Computed values

1. cubic perovskite cesium calcium fluoride, pressure: 6 GPa: PET-OMat-S (machine-learned potential) volume 17.4 Å³ per atom
2. Sc2GaN3 (P-3m1): DFT (PBEsol) elastic constant C33 431.2 GPa, elastic constant C44 97.80 GPa, Poisson's ratio (Hill average) 0.270, longitudinal speed of sound in a polycrystal 8.415 km/s, transverse speed of sound in a polycrystal 4.727 km/s, elastic Debye temperature 714.0 K
3. NaCl-type cesium fluoride, pressure: 2 GPa: DFT (PBEsol) mean electron mass 0.57 electron masses
4. ZrWC (P3m1): WC density of states within about 0.2 eV of the Fermi level 0.563 states/eV per atom, mean Fermi velocity 2.134 10⁵ m/s